bilayer of GaSe-type Ga2SSe (S-Ga-Ga-Se from the bottom) on SnS2 in AbC AccA stacking, sites lettered from the bottom, anions in capitals, strained to a common lattice; optB86b-vdW (remark: not checked against measurements; sensitive to the choice of valence shells); interlayer distance between facing atomic planes: 3.053 angstrom
decomposition of surface-bound NH$_3$ to surface-bound NH$_2$ and H on Mo(321) with 3.0 coadsorbed (CH$_3$)$_3$CN per nm², 1.67 nm² cell; r2SCAN+rVV10//rev-vdW-DF2 (remark: the same calculation in rev-vdW-DF2 missed its lab check on clean surfaces' barriers; the layer has a lower arrangement that the search missed; counts from the reactant's rearranged layer; the top may be too high, as its layer is in a higher form than the reactant's; the search may have missed a lower arrangement of the layer; any barrier to entering the layer is left out); transition-state energy referenced to the vapor-phase reactant: -0.40 eV
V_As–F complex near the Al$_2$O$_3$/cation-terminated In$_{0.5}$Ga$_{0.5}$As(001) interface, 2.0 Å into the In0.5Ga0.5As from interface 1, the upper cation-terminated (001) face of In0.5Ga0.5As against Al2O3; TASK (remark: one site in one model; one charge is only metastable; the same calculation in HSE06 missed its lab check); E(0/-1) − E$_V$, with E$_V$ of In$_{0.5}$Ga$_{0.5}$As: 1.33 eV; E(0/-2) − E$_V$, with E$_V$ of In$_{0.5}$Ga$_{0.5}$As: 1.12 eV; E(-1/-2) − E$_V$, with E$_V$ of In$_{0.5}$Ga$_{0.5}$As: 0.91 eV
hydrogen-terminated Si(001)-2×1 surface, in-plane strain −1.5% (positive = tensile), neutral S atom on Si's site, 2.29 nm² cell; r2SCAN+rVV10 (remark: this method missed its lab check; includes a rearrangement of the surface); E$_{seg}$, 9th → 1st (outermost) layer (negative if favorable): -0.58 eV; energy change on moving the atom from the ninth to the third layer, beneath a dimer row: -0.47 eV